Ga7P2Bi2Sb3 (#160) by r2SCAN -> enthalpy of formation -0.17 eV per atom
In3Al2P4Sb (R3m), +4.5% biaxial strain in the (0001) plane by optB86b-vdW -> calculated band gap 0.00 eV
LaRu2Ga2 (#139) by HSE06 -> enthalpy of formation -0.55 eV per atom
AgPN2 (#122) by PBEsol -> cell volume per atom 10.9 Å^3/atom
Zr2S (P63/mmc), +1.5% uniaxial strain along [0001] by GFN1-xTB (tight binding) -> DOS near EF (about ±0.2 eV) 4.159 states/eV per atom, energy difference ΔE with respect to the unstrained lattice 2.548 meV/atom, uniaxial stress (tension positive) 1.520 GPa
Sr4SSe3 (#47) by r2SCAN -> cell length a 4.393 Å, b lattice parameter 6.221 Å, length of lattice vector c 8.795 Å, crystallographic density Dx 4.279 g/cc, mean nearest-neighbour (NN) spacing 3.088 Å
La2Zr2O5S2 (#139), at 6 GPa by r2SCANh+SOC -> calculated band gap 3.12 eV
YIn2GaO6 (#187) by r2SCAN+rVV10 -> calculated smallest direct gap 2.221 eV
NiPd5GeSi2 (#38) by r2SCAN -> enthalpy of formation -0.58 eV per atom
Na2HgBr2I2 (#1) by PET-OMat-S (machine-learned potential) -> enthalpy of formation -1.07 eV per atom
NaLiBe2As2 (#164) by PBEsol -> bulk elastic modulus 48 GPa
CaNbO3 (#161) by MACE-MPA-0 (machine-learned potential) -> bulk elastic modulus 174 GPa
SrPd2In (R-3m) by r2SCAN -> in-plane ρ0 × λ (⊥ c) 9.421 10⁻¹⁶ Ω m², product of resistivity and electron mean free path along the c direction 23.99 10⁻¹⁶ Ω m²
NaInW2O8 (P-3m1) by optB88-vdW (remark: doubtful: it includes the strain energy of another functional's geometry) -> enthalpy of formation -2.21 eV per atom
Mg3Y2Zr (P4/mmm) by PBEsol -> bulk elastic modulus 50 GPa
CaMn2NAs (#63) by r2SCAN -> cell volume per atom 15.9 Å^3/atom
Mg4S2SeTe (#8) by PBEsol -> average nearest-neighbor distance at the 6-coordinate Mg site 2.728 Å
SrMgZn4 (P6/mmm) by HSE06 -> cell volume per atom 21.4 Å^3/atom
SrAlGaS2Se2 (Ama2) by r2SCAN -> orientationally averaged effective hole mass (harmonic average) 0.775 mₑ, ω_max(Γ) of the simulation cell 451.9 cm⁻¹, SrGa2S2Se2–SrAl2S2Se2 mixing energy (Cccm endmembers as reference) 1.500 meV/atom
NiSe2 (#164), under biaxial strain of -1.2% in the (0001) plane by HISS+SOC -> calculated band gap 0.00 eV
Ti4SiCN2 (#25), lattice parameters set to Mo4SiCN2 values by rev-vdW-DF2 -> DOS near EF (about ±0.2 eV) 0.545 states/eV per atom
AgInSn (#186) by PBEsol -> minimum optical phonon frequency ω_min at the Γ point (imaginary modes negative) 44.12 cm⁻¹
Ti5MoCo4 (P4/mmm), -0.75% biaxial strain in the (110) plane by HSE06 -> DOS near EF (about ±0.2 eV) 0.660 states/eV per atom, energy difference ΔE with respect to the unstrained lattice 1.313 meV/atom, direction-averaged in-plane stress σip (positive for tension) -2.295 GPa
PoGa2S4 (#87), under biaxial strain of +1.2% in the (001) plane by r2SCAN -> minimum optical phonon frequency ω_min at the Γ point (imaginary modes negative) 92.29 cm⁻¹, direction-averaged optical dielectric constant 6.449, directionally averaged long-wavelength refractive index 2.540, ne − no -0.367
Mg2Hg5STe6 (R3m) by PBEsol -> minimum optical phonon frequency ω_min at the Γ point (imaginary modes negative) 13.07 cm⁻¹
Sn3Se2Te4 (P-3m1) by rev-vdW-DF2 -> DOS near EF (about ±0.2 eV) 0.620 states/eV per atom
NbPt (#123) by HSE06 -> bulk elastic modulus 256 GPa
BaBi2Al2O7 (#155) by HSE06 -> enthalpy of formation -2.29 eV per atom
B2NP (#156), under biaxial strain of -1.5% in the (11-20) plane by PBEsol -> cell volume per atom 8.5 Å^3/atom
Sb2O5 (C2/c) by PBEsol -> minimum optical phonon frequency ω_min at the Γ point (imaginary modes negative) 109.8 cm⁻¹
InGa2N2As (Imm2), -1.5% biaxial strain in the (001) plane by HSE06 -> cell volume per atom 15.8 Å^3/atom
Ga2Al4N5P (#156), under biaxial strain of +2.25% in the (11-20) plane by r2SCAN+rVV10 -> cell volume per atom 12.4 Å^3/atom